According to rev-vdW-DF2//r2SCAN+rVV10, the reaction Cl* + Hf(MeCp)2Me(OMe) → Me* + Hf(MeCp)2Cl(OMe) (Hf(MeCp)2Me(OMe) = methoxo(methyl)bis(methylcyclopentadienyl)hafnium) on chlorinated monoclinic HfO2(-111) slab with a terminal Cl density of 2.3 nm⁻² and a bridging Cl density of 6.9 nm⁻² (1.31 nm² periodic slab model) (remark: not checked against measurements; includes the strain of a crowded layer) has a reaction energy (from the separated reactants to the adsorbed products) of -0.45 eV, a reaction energy (from the separated reactants to the separated products) of 0.12 eV and a desorption energy of the gaseous product of 0.58 eV.
According to transition-state theory on ωB97M-V//r2SCAN+rVV10, the reaction Ru(tmm)(CO)3 → Ru(tmm)(CO)2* + CO (Ru(tmm)(CO)3 = tricarbonyl(trimethylenemethane)ruthenium) at a full inhibitor layer of bis(dimethylamino)dimethylsilane (bound by SiMe2(NMe2)2 + H* → SiC4H12N* + C2H7N; 0.7 per nm²) on methylated amorphous SiO2 (a model of SiOCH), with 2.8 Si-CH3 and 1.4 OH per nm² (1.45 nm² cell, gas at 10 Pa) (remark: not checked against measurements; a spectator ligand has slipped on or left its metal; from a constrained structure, not a true saddle; one patch of a glass that a learned potential made; the constraint may raise the top; the slab may have a lower form; the true top may be higher; with estimated vibrations) has a log10 of the net rate per site in s⁻¹, ignoring competing reactions (150 °C) of -20.3, a log10 of the net rate per site in s⁻¹, ignoring competing reactions (250 °C) of -16.5 and a log10 of the net rate per site in s⁻¹, ignoring competing reactions (350 °C) of -13.9.
At the r2SCAN+rVV10 level, the reaction C4H12NSi* → CH3* + C3H9NSi* at a full inhibitor layer of bis(dimethylamino)dimethylsilane (bound by SiMe2(NMe2)2 → SiC4H12N* + C2H6N*; 1.1 per nm²) on TiN(100) (clean surface) (1.78 nm² periodic slab model) shows a Si-C distance at the transition state (a bond that the reaction breaks) of 2.56 Å, a lower bound on the transition state's imaginary frequency of 243 cm-1 and a zero-point correction to the activation barrier of -0.05 eV.